Computed values

Within r2SCAN+rVV10, PbHgSe₂ [R3m, No. 160] is found to have a lowest optical phonon at the zone centre (negative if imaginary) of 15.65 cm⁻¹. Y₂PtAg [Amm2, No. 38] was studied in LDA, where its density of states within about 0.2 eV of the Fermi level equals 0.656 states/eV per atom and its mean Fermi velocity equals 4.471 10⁵ m/s. Mg2Al2S3Te2 [P-3m1] (-0.8% biaxial strain in the (0001) plane) was studied in HSE06+D3, where its calculated smallest direct gap equals 3.742 eV, its energy relative to the unstrained cell equals 1.186 meV/atom and its mean in-plane stress, positive in tension equals -0.969 GPa. Within HISS, In₃GaAsPSb₂ [Cm, No. 8] (-1% equibiaxial strain in (001)) is found to have a calculated band gap of 0.52 eV. Within r2SCAN-L, RuPdNi₂ [P4/mmm, No. 123] (keeping the MnPdNi₂ lattice) is found to have a magnetic moment of 0.91 μB/atom. MoSn₂S₆ [R-3, No. 148] was studied in HISS, where its calculated band gap equals 0.00 eV. TaAu2 [P21/m] was studied in r²SCAN, where its density of states within about 0.4 eV of the Fermi level equals 0.532 states/eV per atom and its highest zone-centre vibration of the computed cell equals 161.0 cm⁻¹. CsAgBr₂ [R-3m, No. 166] (keeping the RbAgBr₂ lattice) was studied in r²SCAN, where its calculated smallest direct gap equals 3.022 eV. Within rev-vdW-DF2, K₂Bi₂O₂SSe [P4mm, No. 99] is found to have a calculated band gap of 0.56 eV. K2LiIrCl6 [I4/m] was studied in GGA-PBEsol, where its volume equals 22.7 Å³/atom. YHOSe [P21/m] was studied in GGA-PBEsol, where its mean electronic relative permittivity equals 5.670 and its long-wavelength refractive index (mean over directions) equals 2.381. TiNbGaAl [Pmmm] (-2% biaxial strain in the (100) plane) was studied in r2SCAN+SOC, where its volume equals 15.8 Å³/atom. Within GGA-PBEsol, TaCu [Cmmm, No. 65] (keeping the TaAl lattice) is found to have a calculated band gap of 0.00 eV. NbZnIn₂ [P4/mmm, No. 123] was studied in LDA, where its density of states within about 0.2 eV of the Fermi level equals 0.705 states/eV per atom and its mean Fermi velocity equals 4.089 10⁵ m/s. Within vdW-DF-cx, TaGeP [P4/nmm, No. 129] is found to have a calculated band gap of 0.00 eV. Within r²SCAN, K₂AcAlSe₄ [P2/m, No. 10] is found to have a volume of 29.7 Å³/atom.